Calculated properties

Task: estimate the r²SCAN+D3(BJ) result for monoclinic ordered Hf0.5Zr0.5S1.5Se0.5 (C2/m, monoclinic).
Answer: average interlayer distance d 5.973 Å

Task: estimate the HSE06+D3 result for monoclinic AsSe2 (C2/m, monoclinic).
Answer: average interlayer distance d 5.401 Å

Task: estimate the rVV10 result for monoclinic VSnPtS6 (Cm, monoclinic).
Answer: average interlayer distance d 5.442 Å

Q: What does HSE06+D3 give for monoclinic ordered W0.5Mo0.5SSe (C2/m, monoclinic)?
A: The average interlayer distance d is 6.519 Å.

Q: What does r²SCAN+D3(BJ) give for monoclinic Nb3ReSe8 (Cm, monoclinic)?
A: The average interlayer distance d is 6.435 Å.

Task: estimate the r²SCAN+rVV10 result for monoclinic Ti2MnTe6 (C2/m, monoclinic).
Answer: average interlayer distance d 6.446 Å

Q: What does r²SCAN+D3(BJ) give for monoclinic ordered Hf0.6Ti0.4S2 (C2/m, monoclinic)?
A: The average interlayer distance d is 5.809 Å.

Task: estimate the HSE06+D3 result for monoclinic ScSb5Se3Te6 (Cm, monoclinic).
Answer: average interlayer distance d 10.13 Å

Q: What does HSE06+D3 give for ZrICl (C2/m)?
A: The average interlayer distance d is 7.258 Å.

Q: What does r²SCAN+D3(BJ) give for ZrMo2Se4Te2 (Cm)?
A: The average interlayer distance d is 6.733 Å.

Task: estimate the r²SCAN+D3(BJ) result for monoclinic Hf3PtS4Te4 (P2/m, monoclinic).
Answer: average interlayer distance d 6.643 Å

Q: What does HSE06+D3 give for ZrBrCl (P21/m)?
A: The average interlayer distance d is 6.808 Å.

Q: What does r²SCAN+rVV10 give for monoclinic W2O3I4 (C2/m, monoclinic)?
A: The average interlayer distance d is 8.217 Å.

Q: What does HSE06+D3 give for monoclinic ordered PtS0.75Se1.25 (Cm, monoclinic)?
A: The average interlayer distance d is 5.179 Å.

Q: What does r²SCAN+D3(BJ) give for In3Ga3Se4Te2 (Cm)?
A: The average interlayer distance d is 8.542 Å.

Q: What does r²SCAN+D3(BJ) give for monoclinic TiSn4S8Se2 (C2/m, monoclinic)?
A: The average interlayer distance d is 5.976 Å.

Task: estimate the HSE06+D3 result for monoclinic ordered Hf0.8Zr0.2S2 (C2/m, monoclinic).
Answer: average interlayer distance d 6.022 Å

Q: What does rVV10 give for monoclinic Ta2CrSe6 (C2/m, monoclinic)?
A: The average interlayer distance d is 6.358 Å.

Q: What does r²SCAN+rVV10 give for monoclinic Ge2SbSe3 (P21/m, monoclinic)?
A: The average interlayer distance d is 6.327 Å.

Task: estimate the r²SCAN+rVV10 result for YGaI4 (C2/m).
Answer: average interlayer distance d 6.831 Å

Task: estimate the r²SCAN+D3(BJ) result for a sheet of trigonal CeH2P2O6 (P-3m1, trigonal) (3 layers thick) (remark: doubtful).
Answer: average interlayer distance d 5.314 Å

Task: estimate the r²SCAN+rVV10 result for monoclinic SnSe (tin(II) selenide) (P21/m, monoclinic).
Answer: average interlayer distance d 5.835 Å

Q: What does r²SCAN+rVV10 give for SnGeS3 (P21/c)?
A: The average interlayer distance d is 7.051 Å.

Q: What does r²SCAN+D3(BJ) give for monoclinic Mo2ReS5Te (Cm, monoclinic)?
A: The average interlayer distance d is 6.349 Å.

Task: estimate the r²SCAN+D3(BJ) result for monoclinic Nb2RhS6 (C2/m, monoclinic).
Answer: average interlayer distance d 5.875 Å

Q: What does r²SCAN+D3(BJ) give for TaSn3S4Se4 (Pm)?
A: The average interlayer distance d is 6.064 Å.

Q: What does HSE06+D3 give for monoclinic ordered GaTe0.25Se0.25S0.5 (Pm, monoclinic)?
A: The average interlayer distance d is 8.290 Å.

Q: What does r²SCAN+rVV10 give for monoclinic ordered MoSe0.5Te1.5 (C2/m, monoclinic)?
A: The average interlayer distance d is 7.004 Å.

Q: What does HSE06+D3 give for monoclinic RhSbSe4 (C2/m, monoclinic)?
A: The average interlayer distance d is 5.946 Å.

Q: What does r²SCAN+D3(BJ) give for monoclinic InGeS3 (C2/m, monoclinic)?
A: The average interlayer distance d is 10.11 Å.

Task: estimate the HSE06+D3 result for monoclinic BiSb2GaTe6 (Cm, monoclinic).
Answer: average interlayer distance d 10.59 Å

Q: What does r²SCAN+D3(BJ) give for USb2O6 (C2/m)?
A: The average interlayer distance d is 4.939 Å.